First-principles data

With vdW-DF2, we obtain for LaPt2Ga (R-3m) an average volume per atom of 23.2 Å³/atom.